Computed values

Within PBE0-D3(BJ)//ωB97X-D3(BJ), the gas-phase dissociation HfCpCl → HfCl + Cp (remark: not checked against measurements; a ground state's spin is unsure) is found to have a bond dissociation energy at 0 K of 4.70 eV.
The etch step (*F)(*O)TiF3 → the surface without it + TiF4(g) (TiF4 leaving; once the site has reacted with 4 HF) on bare anatase TiO2(101) (1.16 nm² cell) was studied in RPBE//r2SCAN+rVV10 (remark: not checked against measurements; the products lie above the transition state; the saddle covers only part of the step), where its activation barrier (from an intermediate) equals 0.22 eV and its overall barrier (largest rise from any state to a later one, desorption included) equals 0.29 eV.
Ge3Sc5 (P63/mcm) (cell and coordinates from the r²SCAN meta-GGA) was studied in PBEsol + Boltzmann transport with a constant mean free path (remark: the same calculation in r2SCAN missed its lab check), where its apparent carrier density from the size of the mean Hall coefficient at 295 K equals 0.840 ×10²² cm⁻³ and its Hall mobility at 295 K per nm of mean free path equals 2.16 cm²/(V s).
Within ωB97M-V/SMD//B3LYP-D4, the Si(NH2)F2-NHSiH3 + H3O⁺ acid hydrolysis reaction in water (Si–N cleavage, silicon nitride cluster model) (associative pathway, 3 additional explicit waters, etchant concentration 1 mol/L) (remark: this method missed its lab check) is found to have an electronic energy of the reactant complex relative to the separated reactants of -38.0 kJ/mol, an electronic energy of the first transition state relative to the separated reactants (Si-O forms) of -23.9 kJ/mol, an electronic energy of the first intermediate relative to the separated reactants (adduct) of -83.8 kJ/mol, an electronic energy of the second transition state relative to the separated reactants (H transfer) of -81.3 kJ/mol, an electronic energy of the second intermediate relative to the separated reactants (adduct) of -94.4 kJ/mol and an electronic energy of the third transition state relative to the separated reactants (2 H transfers) of -78.9 kJ/mol.
Within CCSD(T) with measured sublimation enthalpies and rev-vdW-DF2's formation energy of the solid, the reaction NiCp2(g) + 2 SiH3Cl(g) → NiSi(s) + 2 CpH(g) + SiCl2(g) + 2 H2(g) is found to have a reaction enthalpy at 298 K of 0.05 eV.
the reaction ZnCl2(PH3)(g) + e⁻ → ZnCl(PH3)⁻(g, weakly bound fragment complex) + Cl(g) was studied in ωB97M-V//ωB97X-D3(BJ) (remark: not checked against measurements), where its thermochemical threshold energy at 0 K equals 2.46 eV.
Within transition-state theory on rev-vdW-DF2//r2SCAN+rVV10, the reaction MoCl5 → MoCl4* + Cl* at a full inhibitor layer of benzotriazole (bound by benzotriazole + OH* → C6H4N3* + H2O; 3.6 per nm²), less one molecule per cell, on OH-terminated amorphous Al2O3 (7.2 OH nm⁻²) (1.11 nm² surface unit cell, gas-phase pressure of 10 Pa) (remark: not checked against measurements; a product has no bond to the surface, and might desorb; an unconfirmed saddle; one patch of a glass that a learned potential made; other bonds change too; the slab has a lower form; with estimated vibrations) is found to have a log10 of the reverse rate constant in s⁻¹ (400 °C) of 1.6.
Within r²SCAN, a Zn atom (bonded to 4 O; 3.19 Å from the defect) at an O vacancy (charge +2; the missing O was bonded to 1 Ga and 3 Zn; nearest metals Zn at 2.3 Å, Zn at 2.4 Å, Ga at 2.7 Å, Zn at 2.7 Å and Zn at 3.2 Å) in a-GaZnO (Ga:Zn = 1:5) (remark: such values missed their lab check; a learned potential made the glass) is found to have a quadrupole coupling C_Q of ⁶⁷Zn of -11.2 MHz and a field-gradient asymmetry η of 0.23.
Within HSE06 on r2SCAN geometries, an O atom (neighbours Ga at 1.98 Å (which has 5 O), In at 2.19 Å (5 O), Ga at 2.20 Å (6 O), In at 2.32 Å (4 O); 2.22 Å from the defect) at an O vacancy (charge +1; the missing O was bonded to 2 In and 1 Ga; nearest metals Ga at 1.9 Å, In at 2.1 Å, In at 2.4 Å, Ga at 3.0 Å and Ga at 3.4 Å) in a-InGaO (In:Ga = 1:2) (remark: not checked against measurements; a learned potential made the glass; this form is never the stable one in HSE06) is found to have an isotropic ¹⁷O hyperfine coupling of -49.1 MHz, a principal ¹⁷O hyperfine value (smallest in size) of -37.9 MHz, a principal ¹⁷O hyperfine value (middle in size) of -38.5 MHz and a principal ¹⁷O hyperfine value (largest in size) of -71.0 MHz.
the cleavage of the Si–O bond in the Al silicate model cluster Si(OH)3-OAl(OH)2(H2O) by aqueous HF in the presence of H3O⁺ (extra explicit H2O: 3, etchant: 1 mol/L, preassociated, mechanism: associative) was studied in PBE0-D3(BJ)/SMD//B3LYP-D4 (remark: this method missed its lab check; includes the metal's uptake of water; the metal may hold too few waters; forms with a further bridge, which can be much lower, were left out), where its Gibbs energy of the reactant complex relative to the separated reactants (25 °C) equals -43.5 kJ/mol, its Gibbs energy of the first transition state relative to the separated reactants (Si-F forms, 25 °C) equals 5.3 kJ/mol, its Gibbs energy of the first intermediate relative to the separated reactants (adduct, 25 °C) equals -0.4 kJ/mol, its Gibbs energy of the second transition state relative to the separated reactants (H transfer, 25 °C) equals 11.5 kJ/mol, its Gibbs energy of the second intermediate relative to the separated reactants (adduct, 25 °C) equals -13.9 kJ/mol and its Gibbs energy of the third transition state relative to the separated reactants (Si-O breaks, 25 °C) equals -0.6 kJ/mol.
the gas-phase dissociative ionization e⁻ + SnCl(NMe2) → Sn(NMe2) + Cl⁺ + 2 e⁻ was studied in CCSD(T)//ωB97X-D3(BJ) (remark: not checked against measurements), where its thermochemical threshold energy at 0 K equals 17.01 eV.
gaseous NbO(NH2)3 (name: triamidooxoniobium) was studied in ωB97M-V//ωB97X-D3(BJ) (remark: a structure keeps a stray imaginary mode), where its N 2p share of the orbital emptied by vertical ionization equals 100 % and its root-mean-square radius of the orbital emptied by vertical ionization equals 2.1 Å.
An O atom (bonded to 1 In and 2 Ga; 3.46 Å from the defect) at an O vacancy holding one H (charge +1; as H on metal; the missing O was bonded to 2 Ga and 1 Zn; nearest metals Ga at 1.9 Å, Zn at 2.4 Å, Ga at 2.9 Å, Ga at 3.0 Å and In at 3.5 Å) in amorphous-phase InGaZnO4 was studied in LAK on r2SCAN geometries (remark: such values missed their lab check; a learned potential made the glass), where its quadrupole coupling C_Q of ¹⁷O equals 4.34 MHz.
one Kr atom on free-standing monolayer h-BN with a six-atom hole (one ring) whose 6 rim atoms each carry one H was studied in RPBE-D3(0) on r2SCAN+rVV10 geometries (remark: r2SCAN+rVV10 missed its lab check on the few such cases measured), where its adsorption energy (in its physisorption well, negative if bound) equals -0.119 eV.
an unsaturated bond on a Ge atom bonded to three other Ge atoms, close to the interface of GeO2 on Ge(001), model 2 (2.3 Å into the Ge from interface 1, total charge 0, reaction: Ge• + H2 → Ge-H + H) was studied in RPBE + transition-state theory with a kT/h prefactor (remark: one path at one site in one model; the released atom ends up bonded, not free; not checked against measurements), where its log10 of the zero-point-corrected forward rate per second (at 125 °C) equals 1.1 and its log10 of the zero-point-corrected forward rate per second (at 400 °C) equals 6.2.
A Si atom (bonded to 1 O at 1.66 Å, 1 Ge at 2.32 Å and 2 Si at 2.33 to 2.60 Å; 1.4 Å from the defect's centre; 0.9 Å into the Si0.75Ge0.25 from the interface) at an O vacancy (charge 0; 0.3 Å into the Si0.75Ge0.25 from the interface) in a stack of SiO2 on Si0.75Ge0.25(001) strained to Si was studied in r2SCAN ΔSCF on HSE06 geometries (remark: atoms' shifts narrowly missed their lab check; one small model of the interface; the alloy is an ordered stand-in; the frozen core made Si's shifts 12% too large in test molecules), where its core-level Si 2p binding-energy shift (relative to the same atom without the defect) equals -0.61 eV.
the reaction Mo(CH3NCH2)* → Mo* + CH3NCH2* on Mo(111) was studied in optB88-vdW//rev-vdW-DF2 (remark: the same calculation in rev-vdW-DF2 missed its lab check), where its activation barrier from the adsorbed reactant equals 0.61 eV.
the F + Au system (two neutral atoms in free space) (lowest state found, classical two-body scattering using the repulsive portion of V(R), COM collision energy) was studied in scalar-relativistic ωB97M-V (remark: not checked against measurements), where its momentum-transfer cross section (at 100 eV) equals 3.21 Å², its momentum-transfer cross section (at 300 eV) equals 1.98 Å², its momentum-transfer cross section (at 1000 eV) equals 1.04 Å² and its momentum-transfer cross section (at 3000 eV) equals 0.511 Å².
Within r²SCAN, LN (LiNbO3) (R3c) (LiNbO3 prototype, [10-10] tensile loading, all other stresses zero) is found to have a distance between the Li-O neighbours that the load stretches most (at 0% tensile strain) of 2.049 Å, a distance between the Li-O neighbours that the load stretches most (at 1% tensile strain) of 2.068 Å, a distance between the Li-O neighbours that the load stretches most (at 2.5% tensile strain) of 2.099 Å, a distance between the Li-O neighbours that the load stretches most (at 5% tensile strain) of 2.160 Å, a distance between the Li-O neighbours that the load stretches most (at 7.5% tensile strain) of 2.240 Å and a distance between the Li-O neighbours that the load stretches most (at 8.8% tensile strain) of 2.346 Å.
Within r2SCAN+rVV10, the (101) surface of polar orthorhombic (Pca21) HfO2 (polar axis c, with water at a chemical potential of -1.0 eV from a free molecule's energy at 0 K, lowest termination found, mean of both sides, with H⁺ taken off on the polarization's positive face and H⁺ added on its negative one) (remark: this method missed its lab check) is found to have a surface energy of 1.24 J/m².
Within RPBE ΔSCF on r2SCAN+rVV10 geometries, an S atom (bonded to H and C, and to Ni of the surface) of intact adsorbed EtSH on bare NiAl(110) (coverage 1.08 per nm²) (remark: its lab check passed, but had no case like this) is found to have a core-level S 2p3/2 binding energy (from the Fermi level, calibrated to one measured line) of 163.67 eV.
Within rev-vdW-DF2, the reaction SiH2OH* → SiH2* + OH* on Ru/Si-terminated CsCl-type RuSi(110) (remark: this method missed its lab check; the saddle is mainly another motion than the bond's breaking) is found to have an activation barrier from the adsorbed reactant of 1.36 eV.
Within rev-vdW-DF2, the surface reaction OH(ads) → H(ads) + O(ads) on Co/Si-terminated CoSi(100) (remark: this method missed its lab check) is found to have an activation barrier from the adsorbed reactant of 1.15 eV.
Within HISS, an O vacancy with added 2 H near the interface of amorphous SiO2 on amorphous InGaZnO4 (0.8 Å into the amorphous InGaZnO4 from interface 1) (remark: one site in one model; one charge is only metastable; the passivant doesn't stay bonded at the defect; includes a wider rearrangement of the stack; an unsure charge correction; its depth differs with its charge; the same calculation in HSE06 missed its lab check) is found to have a transition level above valence band of amorphous InGaZnO4 (+4/+3) of 5.37 eV.
Within r2SCAN+rVV10, tetrakis(dimethylamido)hafnium adsorbed on a full inhibitor layer of benzotriazole (bound by benzotriazole → C6H5N3*; 2.0 per nm²), less one molecule per cell, on clean W(110) (1.48 nm² supercell) (remark: not checked against measurements) is found to have a molecular adsorption energy (negative if bound) of -2.44 eV.
Within PBEsol ΔSCF on r2SCAN+rVV10 geometries, an O atom (bonded to Ru) of intact adsorbed RuO4 on amorphous Si3N4 surface with 4.3 NH2 and 4.3 NH groups per nm² (at a coverage of 0.86/nm²) (remark: its lab check passed, but had no case like this; one small patch, and a learned potential made the glass; the surface is metastable, as it has a lower form; a bond of the surface opens; less sure, as electrons probably drifted into a level that the hole pulls down; about the mean of a spin-split line) is found to have a core-level O 1s binding energy (from the vacuum level of the adsorbate-free surface, calibrated to one measured line) of 533.74 eV.
CH3C* → CH3* + C* on Ru(10-11) was studied in rev-vdW-DF2, where its C-C distance in the transition state (breaking bond) equals 2.06 Å, its magnitude of the transition state's imaginary frequency (rigid slab) equals 377 cm-1, its net Bader charge on the adsorbate in the transition state equals -0.68 e and its zero-point correction to the forward barrier equals -0.08 eV.
Cu4 cluster on H-terminated Si(110) (one H per top Si atom) (most favorable adsorption geometry found, cluster unreacted with the surface) was studied in r2SCAN+rVV10 (remark: this method missed its lab check; rests on an intact structure that is metastable against reacting with the surface), where its binding energy per atom against isolated adatoms (positive if bound) equals 0.68 eV, its energy to detach one atom as an isolated adatom equals 1.57 eV, its energy per atom relative to the bulk metal equals 1.66 eV, its binding energy per atom against free atoms (positive if bound) equals 2.47 eV and its energy to split into adsorbed clusters of 2 and 2 atoms equals 1.70 eV.
Within PBE0-D3(BJ), gaseous Cr(C6H6)(CO)3 is found to have a dipole moment of 5.21 D, a HOMO energy of -6.16 eV, a calculated HOMO-LUMO gap of 5.16 eV, a zero-point energy of 341.1 kJ/mol, a standard entropy at 298 K of 432 J/(mol K) and a harmonic wavenumber of the strongest infrared band of 2032 cm-1.
Substitutional Ru on the Al sublattice paired with a single Al vacancy in Al3Ru2 (I4/mmm) was studied in RPBE (remark: not checked against measurements; its lowest form is Ru vacancy plus 2 × Ru on Al's site; uses lower magnetic states in which it wasn't relaxed), where its binding energy (positive if they attract) (Ru vacancy and 2 × Ru on Al's site) equals 2.29 eV.
a stack of α-In2Se3-type In2S3 (fourfold side up), α-In2Se3-type In2S3 (fourfold side down) and α-In2Se3-type In2S3 (fourfold side down) (bottom to top) in AcBbA BaAcB AbBcA stacking (sites labeled bottom to top, uppercase for anions and lowercase for cations) was studied in LDA (remark: not checked against measurements; rough, as the gap is nearly or fully closed), where its electrostatic potential step (vacuum above minus below) equals -1101.9 mV and its out-of-plane 2D polarization (positive upward) equals -9.756 pC/m.
Within RPBE//r2SCAN+rVV10, the ligand transfer F* + SiCl2(CH3)2 → Cl* + SiFCl(CH3)2, which hands Cl to a top Y atom (originally bonded to 3 O and 3 F) on fluorinated (111) facet of bixbyite Y2O3 carrying 3.1 F per square nanometre (1.94 nm² surface cell) (remark: not checked against measurements) is found to have an adsorption energy before reaction (negative if bound) of 0.04 eV, a reaction energy (from the separated reactants to the separated products) of -0.23 eV, a reaction energy (from the separated reactants to the adsorbed products, before desorption) of -0.13 eV and a desorption energy of the gaseous product of -0.11 eV.